First-principles data

Q: What does r2SCAN+rVV10 give for Ba₂PdPH in P2₁/m?
A: The mh* along b is 0.16 m0, the effective mass of holes in the c direction is 1.0 m0 and the hole effective mass perpendicular to the bc plane is 3.6 m0.

Q: What does r²SCAN give for Li₃ScIn₂O₆ in C2/m?
A: The hole mass mh at 5 degrees from [101] is 1.1 m0, the mh* along b is 2.4 m0 and the hole mass mh at 4 degrees from [101̄] is 3.0 m0.